formula; space group; case; functional; result
Hg1 Sn1 Te4 Zn1; I-4; temperature: 600, bands: hse06, carriers: electrons, doping: 19; AMSET without the carriers' screening of phonons (r2SCAN's bands fitted to HSE06's, with spin-orbit coupling); "Seebeck coefficient calculated with AMSET at 600 K and an electron concentration of 10¹⁹ cm⁻³ -373 uV/K; peak n-type thermoelectric power factor S²σ at 600 K from AMSET 16.2 μW/(cm K²); maximum n-type power factor along the best axis at 600 K (AMSET) 22.9 μW/(cm K²); AMSET n-type PF_best/PF_worst at 600 K and the optimal doping for the best axis 7.3; maximum figure of merit zT under electron doping at 600 K using an assumed lattice thermal conductivity 0.67"
CdI2-type nickel(IV) oxide; -; temperature: 600, bands: hse06, carriers: electrons, doping: 19; AMSET without the carriers' screening of phonons (r2SCAN's bands fitted to HSE06's, with spin-orbit coupling); "Seebeck coefficient calculated with AMSET at 600 K and an electron concentration of 10¹⁹ cm⁻³ -516 uV/K; peak n-type thermoelectric power factor S²σ at 600 K from AMSET 38.0 μW/(cm K²); maximum n-type power factor along the best axis at 600 K (AMSET) 46.9 μW/(cm K²); AMSET n-type PF_best/PF_worst at 600 K and the optimal doping for the best axis 2.3; maximum figure of merit zT under electron doping at 600 K using an assumed lattice thermal conductivity 1.38"
In1 Na1 Sb2; P-421m; temperature: 600, bands: hse06, carriers: electrons, doping: 19; AMSET without the carriers' screening of phonons (r2SCAN's bands fitted to HSE06's, with spin-orbit coupling); "Seebeck coefficient calculated with AMSET at 600 K and an electron concentration of 10¹⁹ cm⁻³ -335 uV/K; maximum n-type power factor along the best axis at 600 K (AMSET) 49.5 μW/(cm K²); AMSET n-type PF_best/PF_worst at 600 K and the optimal doping for the best axis 1.6"
rock-salt magnesium telluride; -; temperature: 600, bands: hse06, carriers: electrons, doping: 19; AMSET without the carriers' screening of phonons (r2SCAN's bands fitted to HSE06's, with spin-orbit coupling); "Seebeck coefficient calculated with AMSET at 600 K and an electron concentration of 10¹⁹ cm⁻³ -292 uV/K; peak n-type thermoelectric power factor S²σ at 600 K from AMSET 9.9 μW/(cm K²); maximum n-type power factor along the best axis at 600 K (AMSET) 9.9 μW/(cm K²); AMSET n-type PF_best/PF_worst at 600 K and the optimal doping for the best axis 1.0; maximum figure of merit zT under electron doping at 600 K using an assumed lattice thermal conductivity 0.41"
NaAlBiSb3; Pnma; temperature: 600, bands: hse06, carriers: electrons, doping: 19; AMSET without the carriers' screening of phonons (r2SCAN's bands fitted to HSE06's, with spin-orbit coupling); "Seebeck coefficient calculated with AMSET at 600 K and an electron concentration of 10¹⁹ cm⁻³ -286 uV/K; peak n-type thermoelectric power factor S²σ at 600 K from AMSET 21.5 μW/(cm K²); maximum n-type power factor along the best axis at 600 K (AMSET) 34.1 μW/(cm K²); AMSET n-type PF_best/PF_worst at 600 K and the optimal doping for the best axis 49.8; maximum figure of merit zT under electron doping at 600 K using an assumed lattice thermal conductivity 0.79"
Sr4Bi2Te; I-42d; temperature: 600, bands: hse06, carriers: electrons, doping: 19; AMSET without the carriers' screening of phonons (r2SCAN's bands fitted to HSE06's, with spin-orbit coupling); "Seebeck coefficient calculated with AMSET at 600 K and an electron concentration of 10¹⁹ cm⁻³ -167 uV/K; peak n-type thermoelectric power factor S²σ at 600 K from AMSET 3.0 μW/(cm K²); maximum n-type power factor along the best axis at 600 K (AMSET) 5.7 μW/(cm K²); AMSET n-type PF_best/PF_worst at 600 K and the optimal doping for the best axis 3.4; maximum figure of merit zT under electron doping at 600 K using an assumed lattice thermal conductivity 0.16"
Ag1 Cu2 Ta1 Te4; P-42m; temperature: 600, bands: hse06, carriers: electrons, doping: 19; AMSET without the carriers' screening of phonons (r2SCAN's bands fitted to HSE06's, with spin-orbit coupling); "Seebeck coefficient calculated with AMSET at 600 K and an electron concentration of 10¹⁹ cm⁻³ -478 uV/K; peak n-type thermoelectric power factor S²σ at 600 K from AMSET 23.9 μW/(cm K²); maximum n-type power factor along the best axis at 600 K (AMSET) 27.8 μW/(cm K²); AMSET n-type PF_best/PF_worst at 600 K and the optimal doping for the best axis 1.7; maximum figure of merit zT under electron doping at 600 K using an assumed lattice thermal conductivity 0.91"
kesterite Ag2ZnGeSe4; -; temperature: 600, bands: hse06, carriers: electrons, doping: 19; AMSET without the carriers' screening of phonons (r2SCAN's bands fitted to HSE06's, with spin-orbit coupling); "Seebeck coefficient calculated with AMSET at 600 K and an electron concentration of 10¹⁹ cm⁻³ -149 uV/K; peak n-type thermoelectric power factor S²σ at 600 K from AMSET 5.4 μW/(cm K²); maximum n-type power factor along the best axis at 600 K (AMSET) 5.4 μW/(cm K²); AMSET n-type PF_best/PF_worst at 600 K and the optimal doping for the best axis 1.0; maximum figure of merit zT under electron doping at 600 K using an assumed lattice thermal conductivity 0.27"
As2 Mg2 Se3 Te2; P-3m1; temperature: 600, bands: hse06, carriers: electrons, doping: 19; AMSET without the carriers' screening of phonons (r2SCAN's bands fitted to HSE06's, with spin-orbit coupling); "Seebeck coefficient calculated with AMSET at 600 K and an electron concentration of 10¹⁹ cm⁻³ -311 uV/K; peak n-type thermoelectric power factor S²σ at 600 K from AMSET 21.2 μW/(cm K²); maximum n-type power factor along the best axis at 600 K (AMSET) 29.5 μW/(cm K²); AMSET n-type PF_best/PF_worst at 600 K and the optimal doping for the best axis 6.3; maximum figure of merit zT under electron doping at 600 K using an assumed lattice thermal conductivity 0.64"
ScSiSe3; R-3; temperature: 600, bands: hse06, carriers: electrons, doping: 19; AMSET without the carriers' screening of phonons (r2SCAN's bands fitted to HSE06's, with spin-orbit coupling); "Seebeck coefficient calculated with AMSET at 600 K and an electron concentration of 10¹⁹ cm⁻³ -480 uV/K; peak n-type thermoelectric power factor S²σ at 600 K from AMSET 14.4 μW/(cm K²); maximum n-type power factor along the best axis at 600 K (AMSET) 21.5 μW/(cm K²); AMSET n-type PF_best/PF_worst at 600 K and the optimal doping for the best axis 706.1; maximum figure of merit zT under electron doping at 600 K using an assumed lattice thermal conductivity 0.60"
Au1 Ba2 P1; Fm-3m; temperature: 600, bands: hse06, carriers: electrons, doping: 19; AMSET without the carriers' screening of phonons (r2SCAN's bands fitted to HSE06's, with spin-orbit coupling); "Seebeck coefficient calculated with AMSET at 600 K and an electron concentration of 10¹⁹ cm⁻³ -355 uV/K; peak n-type thermoelectric power factor S²σ at 600 K from AMSET 46.9 μW/(cm K²); maximum n-type power factor along the best axis at 600 K (AMSET) 46.9 μW/(cm K²); AMSET n-type PF_best/PF_worst at 600 K and the optimal doping for the best axis 1.0; maximum figure of merit zT under electron doping at 600 K using an assumed lattice thermal conductivity 1.35"
CuAu2NbTeSe3; Cm; temperature: 600, bands: hse06, carriers: electrons, doping: 19; AMSET without the carriers' screening of phonons (r2SCAN's bands fitted to HSE06's, with spin-orbit coupling); "Seebeck coefficient calculated with AMSET at 600 K and an electron concentration of 10¹⁹ cm⁻³ -499 uV/K; peak n-type thermoelectric power factor S²σ at 600 K from AMSET 22.1 μW/(cm K²); maximum n-type power factor along the best axis at 600 K (AMSET) 39.1 μW/(cm K²); AMSET n-type PF_best/PF_worst at 600 K and the optimal doping for the best axis 3.3; maximum figure of merit zT under electron doping at 600 K using an assumed lattice thermal conductivity 0.94"
S1 Se8; C2; -; AMSET without the carriers' screening of phonons (r2SCAN's bands fitted to HSE06's, with spin-orbit coupling); "Seebeck coefficient calculated with AMSET at 600 K and an electron concentration of 10¹⁹ cm⁻³ -294 uV/K; polar optical phonon scattering rate of electrons in the pure crystal at 600 K 26.3 per ps; fraction of electron scattering due to polar phonons in the pure crystal at 600 K 42 %"
WMoTeSe3; Pmn21; temperature: 600, bands: hse06, carriers: electrons, doping: 19; AMSET without the carriers' screening of phonons (r2SCAN's bands fitted to HSE06's, with spin-orbit coupling); "Seebeck coefficient calculated with AMSET at 600 K and an electron concentration of 10¹⁹ cm⁻³ -448 uV/K; peak n-type thermoelectric power factor S²σ at 600 K from AMSET 62.8 μW/(cm K²); maximum n-type power factor along the best axis at 600 K (AMSET) 75.4 μW/(cm K²); AMSET n-type PF_best/PF_worst at 600 K and the optimal doping for the best axis 1.7; maximum figure of merit zT under electron doping at 600 K using an assumed lattice thermal conductivity 1.97"
In4 Se5; C2; temperature: 600, bands: hse06, carriers: electrons, doping: 19; AMSET without the carriers' screening of phonons (r2SCAN's bands fitted to HSE06's, with spin-orbit coupling); "Seebeck coefficient calculated with AMSET at 600 K and an electron concentration of 10¹⁹ cm⁻³ -394 uV/K; peak n-type thermoelectric power factor S²σ at 600 K from AMSET 8.2 μW/(cm K²); maximum n-type power factor along the best axis at 600 K (AMSET) 13.0 μW/(cm K²); AMSET n-type PF_best/PF_worst at 600 K and the optimal doping for the best axis 30.1; maximum figure of merit zT under electron doping at 600 K using an assumed lattice thermal conductivity 0.36"
As1 In1 Na1 Sb3; Pnma; temperature: 600, bands: hse06, carriers: electrons, doping: 19; AMSET without the carriers' screening of phonons (r2SCAN's bands fitted to HSE06's, with spin-orbit coupling); "Seebeck coefficient calculated with AMSET at 600 K and an electron concentration of 10¹⁹ cm⁻³ -379 uV/K; peak n-type thermoelectric power factor S²σ at 600 K from AMSET 20.6 μW/(cm K²); maximum n-type power factor along the best axis at 600 K (AMSET) 38.5 μW/(cm K²); AMSET n-type PF_best/PF_worst at 600 K and the optimal doping for the best axis 5.0; maximum figure of merit zT under electron doping at 600 K using an assumed lattice thermal conductivity 0.63"
Al1 In1 Te4 Tl2; P4/nbm; temperature: 600, bands: hse06, carriers: electrons, doping: 19; AMSET without the carriers' screening of phonons (r2SCAN's bands fitted to HSE06's, with spin-orbit coupling); "Seebeck coefficient calculated with AMSET at 600 K and an electron concentration of 10¹⁹ cm⁻³ -395 uV/K; peak n-type thermoelectric power factor S²σ at 600 K from AMSET 12.0 μW/(cm K²); maximum n-type power factor along the best axis at 600 K (AMSET) 16.7 μW/(cm K²); AMSET n-type PF_best/PF_worst at 600 K and the optimal doping for the best axis 1.7; maximum figure of merit zT under electron doping at 600 K using an assumed lattice thermal conductivity 0.47"
Ba4PtBi2; I-42d; temperature: 600, bands: hse06, carriers: electrons, doping: 19; AMSET without the carriers' screening of phonons (r2SCAN's bands fitted to HSE06's, with spin-orbit coupling); "Seebeck coefficient calculated with AMSET at 600 K and an electron concentration of 10¹⁹ cm⁻³ -380 uV/K; peak n-type thermoelectric power factor S²σ at 600 K from AMSET 9.1 μW/(cm K²); maximum n-type power factor along the best axis at 600 K (AMSET) 24.5 μW/(cm K²); AMSET n-type PF_best/PF_worst at 600 K and the optimal doping for the best axis 17.3; maximum figure of merit zT under electron doping at 600 K using an assumed lattice thermal conductivity 0.43"
Mo1 Se8 W3; P-6m2; -; AMSET without the carriers' screening of phonons (r2SCAN's bands fitted to HSE06's, with spin-orbit coupling); "Seebeck coefficient calculated with AMSET at 600 K and an electron concentration of 10¹⁹ cm⁻³ -488 uV/K; polar optical phonon scattering rate of electrons in the pure crystal at 600 K 4.4 per ps"
As6 Pt4 Sr1; R-3; temperature: 600, bands: hse06, carriers: electrons, doping: 19; AMSET without the carriers' screening of phonons (r2SCAN's bands fitted to HSE06's, with spin-orbit coupling); "Seebeck coefficient calculated with AMSET at 600 K and an electron concentration of 10¹⁹ cm⁻³ -392 uV/K; peak n-type thermoelectric power factor S²σ at 600 K from AMSET 69.4 μW/(cm K²); maximum n-type power factor along the best axis at 600 K (AMSET) 69.7 μW/(cm K²); AMSET n-type PF_best/PF_worst at 600 K and the optimal doping for the best axis 1.0; maximum figure of merit zT under electron doping at 600 K using an assumed lattice thermal conductivity 1.97"